Q: What does RPBE//rev-vdW-DF2 give for the reaction C6H6* → cyclo[CCHCHCHCHCH]* + H* on Rh(100)?
A: The reaction barrier measured from the adsorbed reactant is 1.45 eV and the energy of the activated complex relative to the reactant in the gas phase is 0.25 eV.